First-principles data

MgCd5S4Te2 [P3m1]
functional: BEEF-vdW
remark: doubtful: the gap is so narrow that the bands may be crossed or inverted
theoretical band gap: 0.02 eV

Ge2H2Cl4 [P21/c]
functional: HSE06+D3
theoretical band gap: 5.49 eV